Calculated properties

compound & space group & case & theory & result \\
\hline
monoclinic CGe₂Si₂Sn & Cm & - & DFT-r2SCAN & near-Fermi-level density of states (DOS, window half-width ≈ 0.2 eV) 0.119 states/eV per atom \\
rhombohedral CdCoO₂ & R-3m & ε_biax = -3.6% in the (11-20) plane & LDA+U & near-Fermi-level density of states (DOS, window half-width ≈ 0.2 eV) 0.515 states/eV per atom; Fermi-surface average of vF 1.223 10⁵ m/s; spin polarization ratio near the Fermi energy -98.15 %; maximum local spin moment 2.713 μB \\
hexagonal niobium-three-tin & P6₃/mmc & - & PW91 & near-Fermi-level density of states (DOS, window half-width ≈ 0.2 eV) 1.204 states/eV per atom \\
rhombohedral ClNPbSn & R3m & - & PBE+D3(BJ) & near-Fermi-level density of states (DOS, window half-width ≈ 0.2 eV) 0.184 states/eV per atom \\